crystal & symmetry & system & method & remark & result \\
\hline
Pb3SnSe2Te2 & P4mm & Li_Sn, 1 of 4 replaced & optB88-vdW & doubtful: it includes the strain energy of another functional's geometry & substitutional energy -0.77 eV \\
ordered BaMgAl0.75Ga0.25 & I4mm & - & PET-OMAD-S (machine-learned potential) & - & bulk modulus B0 24 GPa \\
MgCdS2 & Pna21 & (010) surface, 12.2 Å film & HSE06 hybrid DFT & - & electron affinity χ 3.47 eV \\
Ba2MgAu4Zn3 & P-4m2 & neutral Ba vacancy, 30-atom cell, from the pure elements & DFT (PBEsol) & - & formation energy 3.03 eV \\
CaMg6Y & P4/mmm & - & MS0 & - & N(E) within ~0.4 eV of EF 0.654 states/eV per atom \\
ReSeTe & P-1 & free-standing 2D crystal, number of layers: 2 & rVV10 & - & direction-averaged hole mass mh (harmonic mean) 1.048 m_e \\
Pb3Sn2S4Se & I4mm & (100) surface, 8.3 Å film & HSE06 hybrid DFT & - & surface energy σ 0.14 J/m^2 \\
MgZr4N5 & I4/m & - & MS0 & - & N(E) within ~0.4 eV of EF 0.213 states/eV per atom \\
VGa2Al8 & P-1 & - & HSE06 hybrid DFT & - & theoretical band gap Eg 0.00 eV \\
V2S & P4/nmm & - & r²SCAN+D3(BJ) & - & N(E) within ~0.4 eV of EF 0.664 states/eV per atom \\
Hf2MoZn2(100) surface & Cmmm & 3.6 Å slab & r2SCAN meta-GGA & - & surface energy σ 1.92 J/m^2 \\
V5B2C & I4/mcm & - & WC & - & N(E) within ~0.4 eV of EF 0.504 states/eV per atom \\